yttrium indium gallium nitride (Y₂In₃Ga₃N₈) (space group #156) / BLYP / hole mass (harmonic mean over directions) 0.400 m_e
mercury hafnium chloride (HgHfCl₆) (space group #148) / DFT (PBEsol) / hole mass (harmonic mean over directions) 2.180 m_e / shear modulus (Hill average) 10.18 GPa / Young's modulus (Hill average) 26.40 GPa / elastic constant C11 32.30 GPa / elastic constant C12 12.10 GPa
BeZnTe2 (space group Pmc21) / DFT (PBEsol) / hole mass (harmonic mean over directions) 0.320 m_e / shear modulus (Hill average) 30.59 GPa / Young's modulus (Hill average) 77.42 GPa / energy relative to the P-4m2 structure -1.88 meV/atom / Poisson's ratio (Hill average) 0.266
TiSiO4 (space group Pmc21) / mTASK / hole mass (harmonic mean over directions) 3.289 m_e
Ga₂BAlN₃P (space group #6) / LAK / hole mass (harmonic mean over directions) 0.449 m_e
AlScGe₂O₇ (space group #5) / DFT (LDA) / hole mass (harmonic mean over directions) 3.244 m_e
scandium indium selenide (ScIn₃Se₆) (space group #160) / mBEEF / hole mass (harmonic mean over directions) 0.657 m_e
cesium potassium copper arsenide (CsK₂Cu₃As₂) (space group #166) / DFT (LDA) / hole mass (harmonic mean over directions) 0.474 m_e
BaSnN2 (space group I-42d) / DFT (r2SCAN) / hole mass (harmonic mean over directions) 1.354 m_e
barium cadmium tungsten oxide (Ba₂CdWO₆) (space group #87) / DFT (PBEsol) (remark: doubtful: two programs disagree under PBEsol) / hole mass (harmonic mean over directions) 0.967 m_e
BaSrPBr (space group #160) / hybrid DFT (HSE06) (remark: doubtful) / hole mass (harmonic mean over directions) 2.848 m_e
Li₆As₂O₆SeS (space group #146) / DFT (r2SCAN) / hole mass (harmonic mean over directions) 1.905 m_e